TaRuIrCo (space group Pmmm)
functional: MACE-MPA-0 (machine-learned potential)
lowest zone-center optical phonon frequency (negative if imaginary): 97.52 1/cm

CdCoO2 (space group Pmmm), at 4.5 GPa
functional: PBE
net magnetization: 0.00 μB per atom

InGaS2 (space group I222)
functional: SevenNet-l3i5 (machine-learned potential)
formation enthalpy: -0.45 eV/atom

Cd2HgS3 (space group I-4m2), +1% biaxial strain in the (001) plane
functional: PET-OMat-S+D3(BJ) (machine-learned potential)
average volume per atom: 25.6 Å³ per atom

cubic barium fluoride, ε = +1.6% along [111], all other strain components zero
functional: PET-OMat-S (machine-learned potential)
strain energy Es: 1.340 meV atom⁻¹
stress along the uniaxial loading direction (positive for tension): 1.274 GPa

WPtS4 (space group P2/m), at 0.5 GPa
functional: vdW-DF-cx
DOS within ~0.2 eV of EF: 0.474 states/eV per atom

WMo (space group Cmmm)
functional: LDA
average volume per atom: 15.3 Å³ per atom

Ba3SrSn4O12 (space group Pmm2)
functional: MACE-MPA-0 (machine-learned potential)
formation enthalpy: -2.33 eV/atom

MnCoNi6 (space group Pmm2)
functional: MACE-MPA-0 (machine-learned potential)
incompressibility: 186 GPa

HfNb2CN2 (space group P-3m1)
functional: PET-OMat-S (machine-learned potential)
average volume per atom: 11.5 Å³ per atom

CuInGeSe4 (space group I-4), ε_biax = +2% in the (001) plane, all other strains zero
functional: PBE+D3(BJ)
strain energy Es: 4.667 meV atom⁻¹
average in-plane stress (tensile positive): 1.411 GPa

Ni2SeO (space group P4/mmm), at 5 GPa
functional: PBEsol
average volume per atom: 11.7 Å³ per atom

Fe2ZrO5 (space group Cmcm)
functional: PBE+U
formation enthalpy: -2.49 eV/atom

NaAs (space group P4/mmm)
functional: PBEsol
average volume per atom: 19.6 Å³ per atom

LiNbS3 (space group R-3)
functional: PBEsol
electron effective mass: 0.81 m_0

WMo3 (space group R-3m)
functional: r2SCAN+rVV10
calculated VBM–CBM gap: 0.00 eV